* β-gallium sesquioxide, nearest-neighbor Li_Ga–H_i pair, charge 0, spin 1/2, on the Ga site with 4 O at a mean 1.84 Å, about C1 symmetry, nucleus: Li with 4 O at 1.79 to 2.01 Å, part of the defect, 1.9 Å from the atom with the most spin: PBEsol on HSE06 geometries (remark: the sign means little, as η is near 1) quadrupole coupling eQVzz/h of ⁷Li 0.17 MHz